Calculated properties

The 14 non-hydroxyl O atoms (those within 4 Å of the defect) at interstitial H (charge +1; as a hydroxyl; nearest metals Ga at 2.3 Å, Zn at 2.4 Å, Ga at 2.5 Å, Zn at 2.7 Å and Ga at 2.9 Å) in amorphous In-Ga-Zn oxide (In:Ga:Zn = 1:2:1) was studied in r2SCAN meta-GGA (remark: not checked against measurements; a learned potential made the glass; without the cell's charged background, about 0.2 eV higher per unit of positive charge), where its average initial-state O 1s core-level binding energy shift relative to the same atoms in the defect-free structure equals 0.06 eV.
Within r2SCAN meta-GGA, the 96 O atoms in a-InGaZnO4 model prepared by cooling at 270 K/ps (defect-free, melt-quenched sample 3) (remark: not checked against measurements; a learned potential made the glass) is found to have an average initial-state O 1s binding energy shift of the 5 atoms bonded to 2 In and 2 Zn, relative to the average over all O atoms of -0.11 eV, an average initial-state O 1s binding energy shift of the 4 atoms bonded to 3 In and 1 Ga, relative to the average over all O atoms of 0.35 eV, an average initial-state O 1s binding energy shift of the 6 atoms bonded to 3 In and 1 Zn, relative to the average over all O atoms of 0.09 eV, an average initial-state O 1s binding energy shift of the 9 atoms bonded to 1 In and 2 Ga, relative to the average over all O atoms of 0.19 eV, a mean initial-state O 1s BE shift from the all-site mean for the 11 sites with 1 In, 1 Ga and 1 Zn nearest neighbours of -0.12 eV and a mean initial-state O 1s BE shift from the all-site mean for the 5 sites with 1 In, 1 Ga and 2 Zn nearest neighbours of 0.26 eV.
Within r2SCAN meta-GGA, the 84 O atoms in amorphous In-Zn-O with In:Zn = 1:2 (defect-free, melt-quenched sample 1) (remark: not checked against measurements; a learned potential made the glass) is found to have an average initial-state O 1s binding energy shift of the 5 atoms bonded to 2 In and 1 Zn, relative to the average over all O atoms of -0.35 eV, an average initial-state O 1s binding energy shift of the 22 atoms bonded to 2 In and 2 Zn, relative to the average over all O atoms of -0.03 eV, an average initial-state O 1s binding energy shift of the 10 atoms bonded to 3 In and 1 Zn, relative to the average over all O atoms of -0.01 eV, an average initial-state O 1s binding energy shift of the 4 atoms bonded to 1 In and 2 Zn, relative to the average over all O atoms of -0.37 eV, an average initial-state O 1s binding energy shift of the 32 atoms bonded to 1 In and 3 Zn, relative to the average over all O atoms of 0.06 eV and an initial-state O 1s core-electron binding energy (CEBE) relative to the mean of all O atoms, averaged across the 7 with bonds to 4 Zn of 0.19 eV.
Within r2SCAN meta-GGA, the 84 O atoms in amorphous mixed oxide of indium, gallium and zinc in the atomic proportions 1:3:6 (defect-free, melt-quenched sample 2) (remark: not checked against measurements; a learned potential made the glass) is found to have a mean initial-state O 1s BE shift from the all-site mean for the 9 sites with 1 In, 1 Ga and 2 Zn nearest neighbours of 0.19 eV, an average initial-state O 1s binding energy shift of the 3 atoms bonded to 1 In and 2 Zn, relative to the average over all O atoms of -0.25 eV, an average initial-state O 1s binding energy shift of the 5 atoms bonded to 1 In and 3 Zn, relative to the average over all O atoms of -0.03 eV and an initial-state O 1s core-electron binding energy (CEBE) relative to the mean of all O atoms, averaged across the 5 with bonds to 4 Zn of -0.16 eV.
The 10 O atoms (those within 4 Å of the defect) at an O vacancy holding one H (charge +1; as H on metal; the missing O was bonded to 2 Ga and 2 Zn; nearest metals Ga at 1.8 Å, Zn at 2.0 Å, Ga at 2.5 Å, Zn at 2.7 Å and Zn at 2.9 Å) in amorphous Ga-Zn-O with Ga:Zn = 1:1 was studied in r2SCAN meta-GGA (remark: not checked against measurements; a learned potential made the glass; without the cell's charged background, about 0.2 eV higher per unit of positive charge), where its average initial-state O 1s core-level binding energy shift relative to the same atoms in the defect-free structure equals 0.07 eV.
The 11 non-hydroxyl O atoms (those within 4 Å of the defect) at interstitial H (charge +1; as a hydroxyl; nearest metals In at 2.6 Å, In at 2.8 Å, In at 2.8 Å, In at 3.0 Å and Ga at 3.1 Å) in amorphous mixed oxide of indium, gallium and zinc in the atomic proportions 2:1:1 was studied in r2SCAN meta-GGA (remark: not checked against measurements; a learned potential made the glass; without the cell's charged background, about 0.2 eV higher per unit of positive charge), where its average initial-state O 1s core-level binding energy shift relative to the same atoms in the defect-free structure equals 0.10 eV.
Within PBEsol on HSE06 geometries, the model's 4 O atoms bonded to one Al and one Si in the amorphous Al2O3 in a stack of Al2O3/4H-SiC(0001) (remark: atoms' shifts narrowly missed their lab check; one small model of the interface) is found to have a mean initial-state O 1s core-level shift (CLS), referenced to the average BE inside the a-Al2O3 of -1.09 eV, a minimum O 1s binding energy shift without final-state screening, measured from the average line inside the amorphous Al2O3 of -1.50 eV and a highest initial-state contribution to the oxygen 1s binding-energy shift relative to the mean line inside the a-Al2O3 of -0.57 eV.
The 14 O atoms (those within 4 Å of the defect) at an O vacancy (charge 0; the missing O was bonded to 2 In and 1 Ga; nearest metals In at 1.5 Å, In at 1.8 Å, Ga at 1.9 Å, Ga at 3.5 Å and In at 3.6 Å) in amorphous In-Ga oxide (In:Ga = 2:1) was studied in r2SCAN meta-GGA (remark: not checked against measurements; a learned potential made the glass), where its average initial-state O 1s core-level binding energy shift relative to the same atoms in the defect-free structure equals 0.02 eV.
The 11 O atoms (those within 4 Å of the defect) at interstitial H (charge -1; as H on metal; nearest metals Ga at 1.7 Å, In at 1.9 Å, In at 3.0 Å, Ga at 3.0 Å and In at 3.2 Å) in amorphous In-Ga-Zn oxide (In:Ga:Zn = 2:1:2) was studied in r2SCAN meta-GGA (remark: not checked against measurements; a learned potential made the glass; usually not the lowest form at this charge; without the cell's charged background, about 0.2 eV higher per unit of positive charge), where its average initial-state O 1s core-level binding energy shift relative to the same atoms in the defect-free structure equals -0.01 eV.
Within r2SCAN meta-GGA, the 12 O atoms (those within 4 Å of the defect) at interstitial H (charge -1; as H on metal; nearest metals Zn at 1.7 Å, Zn at 1.8 Å, Ga at 2.2 Å, Zn at 2.9 Å and Zn at 3.1 Å) in amorphous mixed oxide of indium, gallium and zinc in the atomic proportions 1:1:2 (remark: not checked against measurements; a learned potential made the glass; usually not the lowest form at this charge; includes a lasting rearrangement of the glass; without the cell's charged background, about 0.2 eV higher per unit of positive charge) is found to have an average initial-state O 1s core-level binding energy shift relative to the same atoms in the defect-free structure of -0.05 eV.
The 17 non-hydroxyl O atoms (those within 4 Å of the defect) at an O vacancy holding two H (charge +2; as one H on metal and a hydroxyl; the missing O was bonded to 2 Ga and 1 Zn; nearest metals Ga at 1.9 Å, Ga at 2.0 Å, Zn at 2.9 Å, Ga at 3.3 Å and Ga at 3.3 Å) in amorphous In-Ga-Zn oxide (In:Ga:Zn = 1:3:2) was studied in r2SCAN meta-GGA (remark: not checked against measurements; a learned potential made the glass; without the cell's charged background, about 0.2 eV higher per unit of positive charge), where its average initial-state O 1s core-level binding energy shift relative to the same atoms in the defect-free structure equals 0.34 eV.
The 14 O atoms (those within 4 Å of the defect) at an O vacancy holding one H (charge +1; as H on metal; the missing O was bonded to 1 Ga and 2 Zn; nearest metals Ga at 1.9 Å, Zn at 2.0 Å, Zn at 2.3 Å, In at 3.0 Å and Ga at 3.4 Å) in amorphous mixed oxide of indium, gallium and zinc in the atomic proportions 5:1:3 was studied in r2SCAN meta-GGA (remark: not checked against measurements; a learned potential made the glass; without the cell's charged background, about 0.2 eV higher per unit of positive charge), where its average initial-state O 1s core-level binding energy shift relative to the same atoms in the defect-free structure equals 0.16 eV.
The model's 84 O atoms bonded to two Si in the amorphous SiO2 in a stack of SiO2 on (111) silicon was studied in PBEsol on HSE06 geometries (remark: atoms' shifts narrowly missed their lab check; one small model of the interface), where its mean initial-state O 1s core-level shift (CLS), referenced to the average BE inside the a-SiO2 equals 0.02 eV, its minimum O 1s binding energy shift without final-state screening, measured from the average line inside the amorphous SiO2 equals -0.31 eV and its highest initial-state contribution to the oxygen 1s binding-energy shift relative to the mean line inside the a-SiO2 equals 0.23 eV.
The model's 39 O atoms bonded to three Hf in the orthorhombic HfO2 in a stack of orthorhombic HfO2(100) on amorphous Al2O3 was studied in PBEsol on HSE06 geometries (remark: atoms' shifts narrowly missed their lab check; one small model of the interface), where its mean initial-state O 1s binding-energy shift (relative to the mean line inside the orthorhombic HfO2) equals -0.16 eV, its lowest initial-state O 1s binding-energy shift (relative to the mean line inside the orthorhombic HfO2) equals -0.43 eV and its highest initial-state O 1s binding-energy shift (relative to the mean line inside the orthorhombic HfO2) equals 0.11 eV.
Within r2SCAN meta-GGA, the 11 non-hydroxyl O atoms (those within 4 Å of the defect) at interstitial H (charge -1; as a hydroxyl; nearest metals In at 2.6 Å, In at 2.7 Å, In at 3.0 Å, In at 3.1 Å and In at 3.2 Å) in amorphous In2O3 (remark: not checked against measurements; a learned potential made the glass; it may ionize in a larger cell; metals trap two of the electrons, and in HSE06 such forms are almost never as stable as charge +1; includes a lasting rearrangement of the glass; without the cell's charged background, about 0.2 eV higher per unit of positive charge) is found to have an average initial-state O 1s core-level binding energy shift relative to the same atoms in the defect-free structure of -0.14 eV.
Within PBEsol on r2SCAN geometries, the model's 2 O atoms bonded to three Hf and one Ta in the monoclinic HfO2(001) in a stack of monoclinic HfO2(001) between TaN(001) electrodes (remark: atoms' shifts narrowly missed their lab check; one small model of the interface; the stack has a lower, rebuilt form; the shift's zero is unsure by a few tenths of an eV) is found to have an average initial-state O 1s XPS shift from the mean binding energy in the monoclinic HfO2(001) region 3–5.5 Å away from the metal of 0.40 eV, an O 1s ΔBE (initial state, minimum, ref. mean BE in m-HfO2(001) at 3–5.5 Å from the metal) of 0.21 eV and a highest O 1s binding energy shift excluding final-state effects, measured from the average line 3 to 5.5 Å away from the metal in monoclinic HfO2(001) of 0.59 eV.
The 11 O atoms (those within 4 Å of the defect) at an O vacancy (charge +2; the missing O was bonded to 3 Ga; nearest metals Ga at 2.4 Å, Ga at 2.5 Å, Ga at 2.6 Å, Ga at 2.8 Å and Zn at 3.0 Å) in amorphous Ga-Zn-O with Ga:Zn = 2:1 was studied in r2SCAN meta-GGA (remark: not checked against measurements; a learned potential made the glass; includes a lasting rearrangement of the glass; without the cell's charged background, about 0.2 eV higher per unit of positive charge), where its average initial-state O 1s core-level binding energy shift relative to the same atoms in the defect-free structure equals 0.08 eV.
Within PBEsol on r2SCAN geometries, the model's 7 O atoms bonded to two Hf and two Mo in the monoclinic HfO2(010) in a stack of monoclinic HfO2(010) between Mo(110) electrodes (remark: atoms' shifts narrowly missed their lab check; one small model of the interface; the shift's zero is unsure by a few tenths of an eV) is found to have an average initial-state O 1s XPS shift from the mean binding energy in the monoclinic HfO2(010) region 3–5.5 Å away from the metal of 0.47 eV, an O 1s ΔBE (initial state, minimum, ref. mean BE in m-HfO2(010) at 3–5.5 Å from the metal) of 0.32 eV and a highest O 1s binding energy shift excluding final-state effects, measured from the average line 3 to 5.5 Å away from the metal in monoclinic HfO2(010) of 0.58 eV.
The 11 O atoms (those within 4 Å of the defect) at an O vacancy (charge 0; the missing O was bonded to 4 Zn; nearest metals Zn at 1.5 Å, Zn at 1.8 Å, Zn at 2.0 Å, Zn at 2.4 Å and Zn at 3.2 Å) in amorphous In-Zn-O with In:Zn = 1:5 was studied in r2SCAN meta-GGA (remark: not checked against measurements; a learned potential made the glass), where its average initial-state O 1s core-level binding energy shift relative to the same atoms in the defect-free structure equals 0.04 eV.
Within r2SCAN meta-GGA, the 12 O atoms (those within 4 Å of the defect) at an O vacancy (charge 0; the missing O was bonded to 3 In and 1 Ga; nearest metals Ga at 1.6 Å, In at 1.9 Å, In at 2.4 Å, In at 2.5 Å and In at 3.7 Å) in amorphous In-Ga oxide (In:Ga = 3:1) (remark: not checked against measurements; a learned potential made the glass) is found to have an average initial-state O 1s core-level binding energy shift relative to the same atoms in the defect-free structure of 0.05 eV.
Within r2SCAN meta-GGA, the 12 O atoms (those within 4 Å of the defect) at interstitial H (charge -1; as H on metal; nearest metals In at 1.9 Å, Ga at 2.0 Å, Ga at 2.1 Å, Ga at 2.8 Å and Zn at 3.4 Å) in amorphous mixed oxide of indium, gallium and zinc in the atomic proportions 4:2:3 (remark: not checked against measurements; a learned potential made the glass; usually not the lowest form at this charge; without the cell's charged background, about 0.2 eV higher per unit of positive charge) is found to have an average initial-state O 1s core-level binding energy shift relative to the same atoms in the defect-free structure of -0.13 eV.
The 12 non-hydroxyl O atoms (those within 4 Å of the defect) at interstitial H (charge -1; as a hydroxyl; nearest metals In at 2.4 Å, Zn at 2.6 Å, In at 2.8 Å, In at 2.8 Å and In at 3.1 Å) in amorphous In-Ga-Zn oxide (In:Ga:Zn = 4:1:1) was studied in r2SCAN meta-GGA (remark: not checked against measurements; a learned potential made the glass; metals trap two of the electrons, and in HSE06 such forms are almost never as stable as charge +1; includes a lasting rearrangement of the glass; without the cell's charged background, about 0.2 eV higher per unit of positive charge), where its average initial-state O 1s core-level binding energy shift relative to the same atoms in the defect-free structure equals -0.10 eV.
Within r2SCAN meta-GGA, the 11 non-hydroxyl O atoms (those within 4 Å of the defect) at interstitial H (charge +1; as a hydroxyl; nearest metals In at 2.7 Å, Ga at 2.7 Å, In at 2.7 Å, Ga at 2.8 Å and In at 2.9 Å) in amorphous In-Ga-O with In:Ga = 1:1 (remark: not checked against measurements; a learned potential made the glass; includes a lasting rearrangement of the glass; without the cell's charged background, about 0.2 eV higher per unit of positive charge) is found to have an average initial-state O 1s core-level binding energy shift relative to the same atoms in the defect-free structure of 0.12 eV.
The model's 64 O atoms bonded to three Ga in the β-Ga2O3 in a stack of amorphous SiO2 on β-Ga2O3(-201) was studied in PBEsol on HSE06 geometries (remark: atoms' shifts narrowly missed their lab check; one small model of the interface), where its mean initial-state O 1s binding-energy shift (relative to the mean line inside the β-Ga2O3) equals -0.17 eV, its lowest initial-state O 1s binding-energy shift (relative to the mean line inside the β-Ga2O3) equals -1.18 eV and its highest initial-state O 1s binding-energy shift (relative to the mean line inside the β-Ga2O3) equals 0.36 eV.
The model's 25 O atoms bonded to four Hf in the amorphous HfO2 in a stack of 1L MoS2 covered by amorphous HfO2 was studied in PBEsol on HSE06+D3(BJ) geometries (remark: atoms' shifts narrowly missed their lab check; one small model of the interface), where its mean initial-state O 1s core-level shift (CLS), referenced to the average BE inside the a-HfO2 equals 0.13 eV, its minimum O 1s binding energy shift without final-state screening, measured from the average line inside the amorphous HfO2 equals -0.24 eV and its highest initial-state contribution to the oxygen 1s binding-energy shift relative to the mean line inside the a-HfO2 equals 0.57 eV.
The 12 non-hydroxyl O atoms (those within 4 Å of the defect) at interstitial H (charge -1; as a hydroxyl; nearest metals Zn at 2.5 Å, In at 2.5 Å, Zn at 2.6 Å, Zn at 2.6 Å and In at 2.7 Å) in amorphous mixed oxide of indium, gallium and zinc in the atomic proportions 1:1:4 was studied in r2SCAN meta-GGA (remark: not checked against measurements; a learned potential made the glass; it may ionize in a larger cell; metals trap two of the electrons, and in HSE06 such forms are almost never as stable as charge +1; includes a lasting rearrangement of the glass; without the cell's charged background, about 0.2 eV higher per unit of positive charge), where its average initial-state O 1s core-level binding energy shift relative to the same atoms in the defect-free structure equals 0.12 eV.
The 12 O atoms (those within 4 Å of the defect) at interstitial H (charge -1; as H on metal; nearest metals In at 1.7 Å, In at 3.1 Å, In at 3.2 Å, Ga at 3.4 Å and Ga at 3.5 Å) in amorphous In-Ga-Zn oxide (In:Ga:Zn = 2:2:1) was studied in r2SCAN meta-GGA (remark: not checked against measurements; a learned potential made the glass; usually not the lowest form at this charge; includes a lasting rearrangement of the glass; without the cell's charged background, about 0.2 eV higher per unit of positive charge), where its average initial-state O 1s core-level binding energy shift relative to the same atoms in the defect-free structure equals 0.00 eV.
The 13 O atoms (those within 4 Å of the defect) at an O vacancy holding one H (charge -1; as H on metal; the missing O was bonded to 3 Ga; nearest metals Ga at 1.8 Å, Ga at 2.2 Å, Ga at 2.4 Å, Ga at 2.8 Å and Zn at 3.2 Å) in amorphous In-Ga-Zn oxide (In:Ga:Zn = 1:4:1) was studied in r2SCAN meta-GGA (remark: not checked against measurements; a learned potential made the glass; it may ionize in a larger cell; metals trap two of the electrons, and in HSE06 such forms are almost never as stable as charge +1; without the cell's charged background, about 0.2 eV higher per unit of positive charge), where its average initial-state O 1s core-level binding energy shift relative to the same atoms in the defect-free structure equals -0.19 eV.
The 13 non-hydroxyl O atoms (those within 4 Å of the defect) at an O vacancy holding two H (charge +2; as one H on metal and a hydroxyl; the missing O was bonded to 1 In, 1 Ga and 1 Zn; nearest metals Zn at 1.7 Å, Ga at 2.0 Å, In at 2.8 Å, Zn at 3.3 Å and Zn at 3.3 Å) in amorphous In-Ga-Zn oxide (In:Ga:Zn = 5:1:6) was studied in r2SCAN meta-GGA (remark: not checked against measurements; a learned potential made the glass; without the cell's charged background, about 0.2 eV higher per unit of positive charge), where its average initial-state O 1s core-level binding energy shift relative to the same atoms in the defect-free structure equals 0.16 eV.
Within PBEsol on HSE06 geometries, the model's 3 O atoms bonded to one Si and one Zr in the amorphous SiO2 on the channel's lower face in a stack of Hf0.5Zr0.5O2-on-SiO2 dielectric stack on the (001) surface of silicon (remark: atoms' shifts narrowly missed their lab check; one small model of the interface; includes this model's interface dipole) is found to have a mean O 1s binding energy shift in the initial-state approximation with respect to the average line position within the amorphous SiO2 on top of the channel of -0.69 eV, a minimum O 1s core-electron binding energy (CEBE) shift in the initial-state picture, relative to the mean CEBE inside the amorphous SiO2 atop the channel of -0.73 eV and an initial-state shift of the oxygen 1s binding energy (highest value, relative to the mean inside the amorphous SiO2 on the channel's upper face) of -0.66 eV.
The 12 O atoms (those within 4 Å of the defect) at an O vacancy holding one H (charge -1; as H on metal; the missing O was bonded to 4 Ga; nearest metals Ga at 1.9 Å, Ga at 2.1 Å, Ga at 2.2 Å, Ga at 2.3 Å and Ga at 3.2 Å) in amorphous Ga2O3 was studied in r2SCAN meta-GGA (remark: not checked against measurements; a learned potential made the glass; metals trap two of the electrons, and in HSE06 such forms are almost never as stable as charge +1; without the cell's charged background, about 0.2 eV higher per unit of positive charge), where its average initial-state O 1s core-level binding energy shift relative to the same atoms in the defect-free structure equals 0.08 eV.
Within r2SCAN meta-GGA, the 13 non-hydroxyl O atoms (those within 4 Å of the defect) at interstitial H (charge -1; as a hydroxyl; nearest metals In at 2.6 Å, In at 2.8 Å, Ga at 2.9 Å, Ga at 3.0 Å and Ga at 3.4 Å) in amorphous In-Ga oxide (In:Ga = 1:2) (remark: not checked against measurements; a learned potential made the glass; metals trap two of the electrons, and in HSE06 such forms are almost never as stable as charge +1; without the cell's charged background, about 0.2 eV higher per unit of positive charge) is found to have an average initial-state O 1s core-level binding energy shift relative to the same atoms in the defect-free structure of -0.18 eV.